Computed values

Formula, Symmetry, Theory, Reflectance at 450 nm [%], Reflectance at 550 nm [%], Reflectance at 633 nm [%], Reflectance at 650 nm [%]
InZnCuSc, #216, r2SCAN meta-GGA, 49, 56, 58, 56
Ru₅Zr₂GeB₂, #127, r2SCAN meta-GGA, 50, 49, 49, 49
IrNiSi₂, #26, r2SCAN meta-GGA, 45, 45, 47, 47
AlCo₂Si₂, #164, r2SCAN meta-GGA, 37, 38, 43, 44
Ba3Pt8In, R3m, r2SCAN meta-GGA, 50, 55, 56, 55
CaRh2Ga3, Cmcm, r2SCAN meta-GGA, 43, 55, 57, 57
Ag₃Cu₂Pd₇, #69, r2SCAN meta-GGA, 56, 62, 64, 65
Sr2Cu3ZnGa4, P-4m2, r2SCAN meta-GGA, 62, 68, 72, 73